Computed values

β-Ga2O3, defect pair of Ga-site Li and an O monovacancy (Li_Ga–V_O), CN(Ga site) = 4 O at 1.84 Å on average, CN(O site) = 3 Ga at 1.91 Å on average, total moment 1 μ_B in the +1 charge state and 0 μ_B in the 0 charge state / HISS (remark: this method missed its lab check) / transition level above valence band (+1/0) 1.59 eV / transition level below conduction band (+1/0) 3.80 eV
SiCl4 adsorbate on Rh(100) / r²SCAN+rVV10//rev-vdW-DF2 (remark: the same calculation in rev-vdW-DF2 missed its lab check on binding energies) / harmonic free energy of adsorption at 10 Pa (200 °C) 0.31 eV / harmonic free energy of adsorption at 10 Pa (300 °C) 0.54 eV / harmonic free energy of adsorption at 10 Pa (400 °C) 0.77 eV
gas-phase abstraction Al(CH3CH(CH3)O)(CH3)2 + O → Al(CH3CH(CH3)O)(CH2)(CH3) + OH / PW6B95-D3(BJ)//ωB97X-D3(BJ) / reaction enthalpy at 298 K -13.4 kJ/mol
indium gallium oxide (amorphous, 1 In per 2 Ga), mean spectrum of 8 random O atoms, defect-free, melt-quenched sample 6, broadened by 1 eV, energy scale aligned to the experimental peak of ZnO / LAK with a full core hole on r²SCAN geometries (remark: such values missed their lab check; a learned potential made the glass) / onset of the O K-edge absorption (where the cross-section reaches 0.25 Mb) 532.40 eV / centroid of the O K-edge absorption (over 528 to 548 eV) 538.75 eV / peak energy of the O K-edge absorption (1st of 2 peaks) 534.3 eV / peak energy of the O K-edge absorption (2nd of 2 peaks) 537.8 eV
ordered Sc0.125Al0.875N [Cm], Si at an interstitial site (Si_i), ordered phase of the alloy / HSE06 hybrid DFT (remark: a lower state may be missing; not converged with the cell's size; the host's gap may be too narrow; this method missed its lab check) / transition level above valence band (0/-1) 3.70 eV / transition level below conduction band (0/-1) 1.64 eV
amorphous GeSe2, reaction Se-Se + HBr → Se-Br + H-Se of one molecule with one Se-Se bond, at one 2.35 Å bond picked as typical, with the attacked Se bonded to 1 Se and 1 Ge, and the leaving Se to 1 Se and 1 Ge at an angle of 91° to the bond / r²SCAN on r²SCAN+rVV10 geometries (remark: the same calculation in r2SCAN+rVV10 missed its lab check on reaction energies; a learned potential made the glass; includes a lasting rearrangement of the glass) / reaction energy (from the free gas and the empty glass, negative if favourable) 0.47 eV
near-interface Ge dangling-bond defect backed by one Ge and two Si at SiO2 on relaxed Si0.5Ge0.5(001), 0.9 Å into the Si0.5Ge0.5 from interface 1, total charge 0, reaction: Ge-H + H′2 → Ge-H′ + HH′ / r2SCAN meta-GGA (remark: one path at one site in one model; the same calculation in HSE06 missed its lab check) / reaction energy (final less initial state) 0.00 eV
cyclo[CH(O)CHCHCHCH]_ad + O_ad → cyclo[CCHCH(O)CHCH]_ad + OH_ad on the (100) surface of Ir / RPBE//rev-vdW-DF2 (remark: the barrier may be too low, as DFT didn't follow the whole path) / activation barrier from the separately adsorbed reactants 1.20 eV